Simulation summary

[DFT-r2SCAN] Ag2Au4Al (Cmmm): heat of formation = -0.10 eV/atom
[r2SCAN+rVV10] AlC₃NS₂Cl₅ (P1̄): heat of formation = -0.62 eV/atom
[DFT-r2SCAN] NdMgNi₄ (F4̄3m): heat of formation = -0.27 eV/atom
[DFT-r2SCAN] Cs3ThF7 (Cm): heat of formation = -3.67 eV/atom
[DFT-r2SCAN] Ca3ZnGe3 (C2/m): heat of formation = -0.67 eV/atom
[r2SCAN+rVV10] Ta₃SCl₇ (Cm): heat of formation = -1.57 eV/atom
[DFT-r2SCAN] ZnAl₆ (Cmcm): heat of formation = 0.11 eV/atom
[DFT-r2SCAN] AcB₁₂H₁₂ (P31c): heat of formation = -0.30 eV/atom
[DFT-r2SCAN] Y₆AgZn₃ (P2₁/m): heat of formation = -0.24 eV/atom
[DFT-r2SCAN] BaPaPN4 (P21/m): heat of formation = -1.37 eV/atom
[DFT-r2SCAN] FeCu4Au5 (P4/mmm): heat of formation = -0.02 eV/atom
[DFT-r2SCAN] AuGa₈ (I4/mmm): heat of formation = 0.10 eV/atom
[DFT-r2SCAN] Y₃RuSn₂ (Pnma): heat of formation = -0.71 eV/atom
[DFT-r2SCAN] CrFeNi2 (I-4m2): heat of formation = 0.01 eV/atom
[r2SCAN+rVV10] RbAmSe₂ (R3̄m): heat of formation = -1.76 eV/atom
[DFT-r2SCAN] HfZrTiNi₃PdAs₄ (Pm): heat of formation = -0.81 eV/atom
[DFT-r2SCAN] La2Mg17Ru4 (I-42m): heat of formation = -0.11 eV/atom
[DFT-r2SCAN] Zr₂Co₁₂Si₇ (P6̄): heat of formation = -0.49 eV/atom
[DFT-r2SCAN] Ca3In2Al (Cmmm): heat of formation = -0.45 eV/atom
[r2SCAN+rVV10] RbLiMgBr4 (P21/m): heat of formation = -1.75 eV/atom
[DFT-r2SCAN] TaPd₂Pt (I4/mmm): heat of formation = -0.59 eV/atom
[DFT-r2SCAN] Zr₆Co₂Zn (Immm): heat of formation = -0.14 eV/atom
[r2SCAN+U] Rb₂MnVF₆ (Fm3̄m): heat of formation = -3.06 eV/atom
[r2SCAN+rVV10] GeIrTe₄ (C2/m): heat of formation = -0.19 eV/atom